DFT results

crystal; symmetry; case; functional; remark; result
In3AsS2; Immm; -; r2SCAN; -; "a 3.967 angstrom; unit-cell edge length b 5.631 angstrom; lattice constant c 12.07 angstrom"
Ru4Ir5Co3; P3m1; -; r2SCAN; doubtful; total spin moment per cell 16.24 μB
Ti2V3Fe; R-3m; neutral Fe_V center, pure-element reservoirs, 24-atom supercell; PET-OMat-S (machine-learned potential); -; E_form -0.57 eV
Co2AsTe2; P63/mmc; -; HSE03; -; DOS near EF (about ±0.2 eV) 0.248 states/eV per atom
FeCoZn; -; (110) thin film, thickness ≈ 10 Å, Ni substituted for the outermost Co; HSE06; -; "DOS near EF (about ±0.2 eV) 0.218 states/eV per atom; spin polarisation near the Fermi level 26.81 %; highest spin magnetic moment among all atomic sites 3.313 μB"
MgPd7As2Te2; I4/mmm; P_As center, 1 of 4 replaced; optB88-vdW; -; DOS near EF (about ±0.4 eV) 0.409 states/eV per atom
Mo2Rh5Co; Amm2; neutral Va_Mo center (site 2 of 2), pure-element reservoirs, 32-atom supercell; HSE06; doubtful: it includes the strain energy of another functional's geometry; E_form 2.39 eV
Hf3Si2; P4/mbm; Ga substituting for Hf (4-fold site), 1 in 18; r2SCAN; -; substitutional energy 1.45 eV
Mg2FeO4; I41/amd; Mn_Mg center, 1 of 8 replaced; LDA; -; "DOS near EF (about ±0.4 eV) 0.307 states/eV per atom; spin polarisation near the Fermi level 99.75 %; total spin moment per cell 21 μB; highest spin magnetic moment among all atomic sites 3.850 μB"
In3Ga3AlAs7; P1; neutral As_In center (site 2 of 3), pure-element reservoirs, 28-atom supercell; HSE06; -; E_form 2.03 eV
Bi2O2BrI; P4mm; 2D form, 2-layer-thick film; rVV10; doubtful; electron affinity 5.33 eV
Y7RuI12; R-3; Br_I center (site 1 of 2), 1 of 24 replaced; r2SCAN; doubtful: the cell may not be fully relaxed; substitutional energy -0.59 eV
Y3Pt2Si3; Cmcm; -; optPBE-vdW; -; DOS near EF (about ±0.4 eV) 0.406 states/eV per atom
LiMgH3; R-3; (11-20) surface, 5.0 Å film; LAK; -; ionization potential (IP) 5.31 eV
SrMg2Zn9; C2/m; neutral Va_Zn center (site 2 of 3), pure-element reservoirs, 36-atom supercell; r²SCAN+rVV10; -; E_form 0.45 eV
TaNb3C2N2; P-6m2; -; PBEsol; -; "elastic stiffness coefficient c33 646.9 GPa; elastic stiffness coefficient c44 131.0 GPa; νH 0.279; vL (polycrystal) 7.493 km/s; polycrystalline shear wave velocity 4.147 km/s; θD from elastic constants 624.5 K"